| compound | space group | system | method | volume [Å³/atom] |
|---|---|---|---|---|
| rhombohedral BiAlO3 | - | +2.4% uniaxial strain along [0001] | PET-MAD-S 1.6 (machine-learned potential) | 11.3 |
| VRuO4 (vanadium ruthenium oxide) | No. 65 | - | vdW-DF-cx | 10.0 |